Task: estimate the PBEsol result for perovskite KMgF$_3$.
Answer: cell parameter a 3.986 Å
In the lab, KMgF3 (Pm-3m) shows a = 4 Å (perovskite).

Task: estimate the PBE result for the (110) surface of LiAgF2 (I-42d) (7.3 Å film).
Answer: E$_{vac}$ − E$_{CBM}$ 4.18 eV

Q: What does SevenNet-l3i5 (machine-learned potential) give for the point defect B$_{Si}$ (next to 4 Si) in ordered Si$_{0.5}$Ge$_{0.375}$Sn$_{0.125}$ (P3m1) (1 out of 16)?
A: The ΔE$_{sub}$ is 0.93 eV.

Q: What does PBE give for SnGe$_2$SeTe$_2$ (Cm)?
A: The calculated widest DOS gap near the Fermi level E$_F$ is 0.349 eV and the calculated highest occupied to lowest unoccupied eigenvalue gap is 0.349 eV.

Q: What does LDA give for a sheet of alpha-HgI$_2$ (P4$_2$/nmc) (thickness of 3 layers)?
A: The ionization energy is 6.18 eV.

Q: What does PBEsol give for the point defect Vac$_{Te}$ (q = 0) (site 1 of 5) in ordered Hg$_{0.8}$Zn$_{0.2}$Te (Cm) (30-site supercell, all Δμ = 0 relative to the elemental phases) (remark: doubtful)?
A: The formation energy E$_f$ is 1.52 eV.

Q: What does LDA give for the (100) surface of TaSiAs (P4/nmm) (5.2 Å film)?
A: The work function is 4.87 eV.

Task: estimate the r2SCAN+rVV10 result for ordered NbWS$_{1.5}$Se$_2$Te$_{0.5}$ (Cm) (remark: doubtful: it includes the strain energy of another functional's geometry).
Answer: formation energy from the elements -0.82 eV atom⁻¹

Q: What does r2SCAN give for ordered Li$_9$Si$_{1.5}$Ge$_{2.5}$ (P3m1) (remark: doubtful: it includes the strain energy of another functional's geometry)?
A: The formation energy referenced to the P63/mmc phases of Li$_9$Ge$_4$ and Li$_9$Si$_4$ is 2.462 meV/atom.

Task: estimate the PBEsol result for the point defect Vac$_{W}$ (q = 0) (next to 1 Mo, 1 Nb, 3 Ta and 9 W) in ordered Ta$_{0.5}$Nb$_{0.5}$W$_{2.5}$Mo$_{0.5}$ (R3m) (32-atom host supercell).
Answer: density of states N(E) averaged over approximately E$_F$ ± 0.4 eV 0.555 states/eV per atom

Q: What does PBEsol give for the point defect Vac$_{P}$ (q = 0) in LaFe$_4$P$_{12}$ (Im-3) (34-atom host supercell)?
A: The density of states N(E) averaged over approximately E$_F$ ± 0.4 eV is 0.244 states/eV per atom.

Q: What does PBEsol give for NbMo$_2$Al (Ama2)?
A: The incompressibility is 217 GPa.